formula  system  functional  remark  H_rel (298 K, separated reactants as zero) [kJ mol⁻¹]
reactant complex of the gas-phase protolysis Ir(acac)(CO)2 + (CH3)2NNH2 → Ir(CH3N(CH3)NH)(CO)2 + Hacac  singlet; Hacac: acetylacetone (enol), acac: acetylacetonate  ωB97M-V//ωB97X-D3(BJ)  not checked against measurements  -27.3
post-reactive complex in the gas-phase reaction of ReF6 with N2H4 to give Re(NH2NH)F5 and HF  doublet spin state  PBE0-D3(BJ)//ωB97X-D3(BJ)  not checked against measurements; spin-contaminated; strong spin-orbit coupling is left out  -131.5